DFT results

We ran r²SCAN on tetragonal LaAlSn2 (space group P4/mmm) and found that its La-site V_zz is 0.45 ×10²¹ V/m², its asymmetry parameter of the electric field gradient at La is 0.00, its La quadrupolar coupling constant C_Q (absolute value) is 2.27 MHz, its highest NQR transition frequency for La is 0.486 MHz, its Al-site V_zz is 1.93 ×10²¹ V/m² and its asymmetry parameter of the electric field gradient at Al is 0.00. When triclinic C34H30N4S2 (space group P-1) is calculated with r²SCAN+rVV10, the S-site V_zz is 15.8 ×10²¹ V/m², the asymmetry parameter of the electric field gradient at S is 0.34, the S quadrupolar coupling constant C_Q (absolute value) is 26.5 MHz and the highest NQR transition frequency for S is 13.5 MHz. We ran r²SCAN on LaTiNbO6 (space group P-31c) and found that its La-site V_zz is -5.03 ×10²¹ V/m², its asymmetry parameter of the electric field gradient at La is 0.00, its La quadrupolar coupling constant C_Q (absolute value) is 25.1 MHz, its highest NQR transition frequency for La is 5.37 MHz, its Ti-site V_zz is -0.166 ×10²¹ V/m² and its asymmetry parameter of the electric field gradient at Ti is 0.00. When orthorhombic PuSBr (space group Pmmn) is calculated with r²SCAN+rVV10, the S-site V_zz is 0.95 ×10²¹ V/m², the asymmetry parameter of the electric field gradient at S is 0.23, the S quadrupolar coupling constant C_Q (absolute value) is 1.60 MHz, the highest NQR transition frequency for S is 0.805 MHz, the Br-site V_zz is -8.32 ×10²¹ V/m² and the asymmetry parameter of the electric field gradient at Br is 0.16. When monoclinic Cs2H6TeO6Cl2 (space group P21/c) is calculated with r²SCAN, the Cs-site V_zz is 4.18 ×10²¹ V/m², the asymmetry parameter of the electric field gradient at Cs is 0.69, the Cs quadrupolar coupling constant C_Q (absolute value) is 0.347 MHz, the highest NQR transition frequency for Cs is 0.071 MHz, the Te-site V_zz is -5.10 ×10²¹ V/m² and the asymmetry parameter of the electric field gradient at Te is 0.53. We ran r²SCAN on La3Mg2Zn9 (space group Immm) and found that its Mg-site V_zz is -0.32 ×10²¹ V/m², its asymmetry parameter of the electric field gradient at Mg is 0.45, its Mg quadrupolar coupling constant C_Q (absolute value) is 1.52 MHz and its highest NQR transition frequency for Mg is 0.439 MHz. We ran r²SCAN on orthorhombic TaNb2Rh (space group Ama2) and found that its Ta-site V_zz is 19.4 ×10²¹ V/m², its asymmetry parameter of the electric field gradient at Ta is 0.16, its Ta quadrupolar coupling constant C_Q (absolute value) is 1485 MHz, its highest NQR transition frequency for Ta is 317 MHz, its Rh-site V_zz is 0.84 ×10²¹ V/m² and its asymmetry parameter of the electric field gradient at Rh is 0.30. When orthorhombic Th2CoC (space group Cmcm) is calculated with r²SCAN, the Co-site V_zz is -3.67 ×10²¹ V/m², the asymmetry parameter of the electric field gradient at Co is 0.83, the Co quadrupolar coupling constant C_Q (absolute value) is 37.3 MHz, the highest NQR transition frequency for Co is 7.41 MHz, the C-site V_zz is 0.33 ×10²¹ V/m² and the asymmetry parameter of the electric field gradient at C is 0.28. We ran r²SCAN on tetragonal La2RuPdN (space group P4/mmm) and found that its La-site V_zz is -20.4 ×10²¹ V/m², its asymmetry parameter of the electric field gradient at La is 0.50, its La quadrupolar coupling constant C_Q (absolute value) is 101 MHz, its highest NQR transition frequency for La is 21.2 MHz, its Ru-site V_zz is -21.1 ×10²¹ V/m² and its asymmetry parameter of the electric field gradient at Ru is 0.00. We ran r²SCAN on rhombohedral TiNb3Fe8 (space group R3m) and found that its Ti-site V_zz is 0.03 ×10²¹ V/m². We ran r²SCAN+rVV10 on α-strontium hafnium selenide and found that its Sr-site V_zz is 1.19 ×10²¹ V/m², its asymmetry parameter of the electric field gradient at Sr is 0.35, its Sr quadrupolar coupling constant C_Q (absolute value) is 8.76 MHz, its highest NQR transition frequency for Sr is 1.45 MHz, its Hf-site V_zz is -9.65 ×10²¹ V/m² and its asymmetry parameter of the electric field gradient at Hf is 0.45. When rhombohedral Mg3Ag4Al (space group R-3m) is calculated with r²SCAN, the Al-site V_zz is 0.09 ×10²¹ V/m², the asymmetry parameter of the electric field gradient at Al is 0.00, the Al quadrupolar coupling constant C_Q (absolute value) is 0.323 MHz and the highest NQR transition frequency for Al is 0.097 MHz. When monoclinic Ta3Nb2W4 (space group C2/m) is calculated with r²SCAN, the Nb-site V_zz is 2.75 ×10²¹ V/m², the asymmetry parameter of the electric field gradient at Nb is 1, the Nb quadrupolar coupling constant C_Q (absolute value) is 21.3 MHz and the highest NQR transition frequency for Nb is 3.25 MHz. We ran r²SCAN+rVV10 on orthorhombic LaSe2S (space group Cmcm) and found that its La-site V_zz is 3.94 ×10²¹ V/m², its asymmetry parameter of the electric field gradient at La is 0.07, its La quadrupolar coupling constant C_Q (absolute value) is 19.6 MHz, its highest NQR transition frequency for La is 4.20 MHz, its S-site V_zz is -1.59 ×10²¹ V/m² and its asymmetry parameter of the electric field gradient at S is 0.07. When tetragonal AgInGeO4 (space group I-4) is calculated with r²SCAN, the Ag-site V_zz is 7.90 ×10²¹ V/m², the asymmetry parameter of the electric field gradient at Ag is 0.00, the In-site V_zz is 7.81 ×10²¹ V/m², the asymmetry parameter of the electric field gradient at In is 0.00, the In quadrupolar coupling constant C_Q (absolute value) is 146 MHz and the highest NQR transition frequency for In is 24.3 MHz. When cubic Mg6HfS8 (space group Fm-3m) is calculated with r²SCAN, the Mg-site V_zz is 0.048 ×10²¹ V/m², the asymmetry parameter of the electric field gradient at Mg is 0.50, the Mg quadrupolar coupling constant C_Q (absolute value) is 0.232 MHz, the highest NQR transition frequency for Mg is 0.067 MHz and the Hf-site V_zz is 0.00 ×10²¹ V/m².